Calculated properties

Formula & Case & Method & Remark & Result \\
\hline
a-SiO2 slab with 4.1 surface OH per nm² & reaction O-H* + Si(OH)(OtBu)3 → O-Si(OH)(OtBu)2* + tBuOH (Si(OH)(OtBu)3 = tris(tert-butoxy)(hydroxy)silane), at a gas pressure of 10 Pa, in a 1.45 nm² simulation cell & transition-state theory on r2SCAN+rVV10 & this method missed its lab check on sticking probabilities; one patch of a glass that a learned potential made; the slab has a lower form; with estimated vibrations & log10 of the frequency factor for reaction of the adsorbed molecule in s⁻¹ at 250 °C 11.3; log10[k(250 °C)/s⁻¹] for the adsorbed precursor state reacting -1.7 \\
clean (110) facet of W & reaction [S]* + Zr(NMe2)4 → NMe2* + [S]Zr(NMe2)3* (Zr(NMe2)4 = tetrakis(dimethylamido)zirconium) at a full inhibitor layer of butanethiol (bound by BuSH → C4H9* + S* + ½ H2; 2.7 per nm²), at a gas pressure of 10 Pa, in a 1.48 nm² simulation cell & transition-state theory on r2SCAN+rVV10 & not checked against measurements; from a constrained structure, not a true saddle; with estimated vibrations & log10 of the frequency factor for reaction of the adsorbed molecule in s⁻¹ at 250 °C 8.0; log10[k(250 °C)/s⁻¹] for the adsorbed precursor state reacting 1.3 \\
clean (111) facet of Cu & reaction Zr(NMe2)4 → Zr(NMe2)3* + NMe2* (Zr(NMe2)4 = tetrakis(dimethylamido)zirconium) at a full inhibitor layer of acetic acid (bound by AcOH → C2H3O2* + ½ H2; 6.7 per nm²), at a gas pressure of 10 Pa, in a 1.48 nm² simulation cell & transition-state theory on r2SCAN+rVV10 & not checked against measurements; an unconfirmed saddle; the inhibitors move aside, over an unknown barrier; with estimated vibrations & log10 of the frequency factor for reaction of the adsorbed molecule in s⁻¹ at 250 °C 9.2; log10[k(250 °C)/s⁻¹] for the adsorbed precursor state reacting -3.5 \\
bare Ru(0001) & reaction [C4H9S]* + Ru(cymene)(chd) → [C4H9S]Ru(cymene)* + chd (Ru(cymene)(chd) = (1,3-cyclohexadiene)(p-cymene)ruthenium) at a full inhibitor layer of butanethiol (bound by BuSH → C4H9S* + ½ H2; 5.7 per nm²), less one molecule per cell,, 1.57 nm² cell, gas at 10 Pa & transition-state theory on r2SCAN+rVV10 & not checked against measurements; from a constrained structure, not a true saddle; its electronic state is in doubt; with estimated vibrations & log10 of the frequency factor for reaction of the adsorbed molecule in s⁻¹ at 250 °C 12.3; log10[k(250 °C)/s⁻¹] for the adsorbed precursor state reacting -32.7 \\
bare (100) face of TiN & reaction [C2H5O]* + Ru(EtCp)2 → EtCp* + [C2H5O]Ru(EtCp) (Ru(EtCp)2 = bis(ethylcyclopentadienyl)ruthenium) at a full inhibitor layer of ethanol (bound by EtOH → C2H5O* + ½ H2; 6.7 per nm²), at a gas pressure of 10 Pa, in a 1.78 nm² simulation cell & transition-state theory on r2SCAN+rVV10 & not checked against measurements; from a constrained structure, not a true saddle; with estimated vibrations & log10 of the frequency factor for reaction of the adsorbed molecule in s⁻¹ at 250 °C 13.1; log10[k(250 °C)/s⁻¹] for the adsorbed precursor state reacting -69.0 \\
β-Si3N4(0001) with mixed OH/NH termination (6.0 and 6.0 groups per nm², respectively) & reaction O-[C4H12NSi]* + MoO2Cl2 → O-MoOCl2(O[C4H12NSi])* at a full inhibitor layer of bis(dimethylamino)dimethylsilane (bound by SiMe2(NMe2)2 + H* → SiC4H12N* + C2H7N; 2.0 per nm²), at a gas pressure of 10 Pa, in a 1.50 nm² simulation cell & transition-state theory on r2SCAN+rVV10 & not checked against measurements; from a constrained structure, not a true saddle; the slab has a lower form; with estimated vibrations & log10 of the frequency factor for reaction of the adsorbed molecule in s⁻¹ at 400 °C 13.2; log10[k(400 °C)/s⁻¹] for the adsorbed precursor state reacting -5.5 \\
amorphous Ta2O5 with 4.7 OH per nm², carrying the product of O-H* + Ru(tmm)(CO)3 → O-Ru(CO)3(tmm·H)* & reaction Ru(CO)3(tmm·H)* + H2 → RuH(CO)3* + tmm·H2, 1.27 nm² cell, gas at 10 Pa & transition-state theory on r2SCAN+rVV10 & not checked against measurements; one patch of a glass that a learned potential made; the slab has a lower form; with estimated vibrations & log10 of the frequency factor for reaction of the adsorbed molecule in s⁻¹ at 250 °C 10.3; log10[k(250 °C)/s⁻¹] for the adsorbed precursor state reacting -2.4 \\
clean (110) facet of Mo & reaction Mo(NMe2)4 → Mo(NMe2)3* + NMe2* (Mo(NMe2)4 = tetrakis(dimethylamido)molybdenum) at a full inhibitor layer of bis(dimethylamino)dimethylsilane (bound by SiMe2(NMe2)2 → SiC6H17N2* + ½ H2; 2.0 per nm²), at a gas pressure of 10 Pa, in a 1.54 nm² simulation cell & transition-state theory on r2SCAN+rVV10 & not checked against measurements; an unconfirmed saddle; its electronic state is in doubt; the inhibitors move aside, over an unknown barrier; with estimated vibrations & log10 of the frequency factor for reaction of the adsorbed molecule in s⁻¹ at 250 °C 9.4; log10[k(250 °C)/s⁻¹] for the adsorbed precursor state reacting -9.0 \\
Cu2O(100) surface bearing 5.6 bridging OH groups per nm², representing the native oxide of copper & reaction O-H* + Mo(NtBu)2(NMe2)2 → O-Mo(NtBu)(NHtBu)(NMe2)2* (Mo(NtBu)2(NMe2)2 = bis(tert-butylimido)bis(dimethylamido)molybdenum), at a gas pressure of 10 Pa, in a 1.43 nm² simulation cell & transition-state theory on r2SCAN+rVV10 & this method missed its lab check on sticking probabilities; a higher saddle may lie on the way; an unconfirmed saddle; from a constrained structure, not a true saddle; with estimated vibrations & log10 of the frequency factor for reaction of the adsorbed molecule in s⁻¹ at 250 °C 12.0; log10[k(250 °C)/s⁻¹] for the adsorbed precursor state reacting 5.9 \\
a-HfO2 slab with 6.7 surface OH per nm² & reaction O-[C3H9Si]* + MoCl5 → O-MoCl4* + [C3H9Si]Cl at a full inhibitor layer of (dimethylamino)trimethylsilane (bound by SiMe3(NMe2) + H* → SiC3H9* + C2H7N; 2.5 per nm²), less one molecule per cell,, at a gas pressure of 10 Pa, in a 1.19 nm² simulation cell & transition-state theory on r2SCAN+rVV10 & not checked against measurements; one patch of a glass that a learned potential made; other bonds change too; with estimated vibrations & log10 of the frequency factor for reaction of the adsorbed molecule in s⁻¹ at 400 °C 13.2; log10[k(400 °C)/s⁻¹] for the adsorbed precursor state reacting -5.3 \\
amorphous MoO3 with an OH density of 4.1 nm⁻², as a model of native Mo oxide & reaction O-H* + HfCp2Cl2 → O-Hf(C5H5)Cl2* + CpH (HfCp2Cl2 = dichlorobis(cyclopentadienyl)hafnium), at a gas pressure of 10 Pa, in a 1.46 nm² simulation cell & transition-state theory on r2SCAN+rVV10 & this method missed its lab check on sticking probabilities; an upper limit; from a constrained structure, not a true saddle; one patch of a glass that a learned potential made; with estimated vibrations & log10 of the frequency factor for reaction of the adsorbed molecule in s⁻¹ at 250 °C 13.0; log10[k(250 °C)/s⁻¹] for the adsorbed precursor state reacting 2.2 \\
amorphous TiO2 with 4.1 OH per nm² & reaction [C2H3O2]* + Ru(tmm)(CO)3 → [C2H3O2]Ru(tmm)(CO)2* + CO (Ru(tmm)(CO)3 = tricarbonyl(trimethylenemethane)ruthenium) at a full inhibitor layer of acetic acid (bound by AcOH + OH* → C2H3O2* + H2O; 4.1 per nm²), less one molecule per cell,, 1.46 nm² cell, gas at 10 Pa & transition-state theory on r2SCAN+rVV10 & not checked against measurements; an unconfirmed saddle; one patch of a glass that a learned potential made; with estimated vibrations & log10 of the frequency factor for reaction of the adsorbed molecule in s⁻¹ at 250 °C 12.4; log10[k(250 °C)/s⁻¹] for the adsorbed precursor state reacting -6.6 \\
a-Al2O3 slab with 7.2 surface OH per nm² & reaction Mo(cht)(CO)3 → Mo(cht)(CO)2* + CO (Mo(cht)(CO)3 = tricarbonyl(cycloheptatriene)molybdenum) at a full inhibitor layer of butylphosphonic acid (bound by BuPO3H2 + OH* → PC4H10O3* + H2O; 5.4 per nm²), at a gas pressure of 10 Pa, in a 1.11 nm² simulation cell & transition-state theory on r2SCAN+rVV10 & not checked against measurements; from a constrained structure, not a true saddle; one patch of a glass that a learned potential made; the reference layer relaxed to a lower form; the slab has a lower form; with estimated vibrations & log10 of the frequency factor for reaction of the adsorbed molecule in s⁻¹ at 250 °C 11.8; log10[k(250 °C)/s⁻¹] for the adsorbed precursor state reacting -117.8 \\